Computed values

CuMgInTe3 (copper magnesium indium telluride) (Cm, no. 8) by r²SCAN+rVV10 -> shear elastic modulus 18 GPa, modulus of elasticity 47 GPa
FeB2 (iron boride) (Pnma, no. 62) by r2SCAN meta-GGA -> shear elastic modulus 255 GPa, modulus of elasticity 608 GPa
Rb2MoSe4 (Pnma) by r²SCAN+rVV10 -> shear elastic modulus 10 GPa, modulus of elasticity 24 GPa
SrRhAl4Si2 (strontium rhodium aluminum silicide) (P4/mmm, no. 123) by r2SCAN meta-GGA -> shear elastic modulus 59 GPa, modulus of elasticity 148 GPa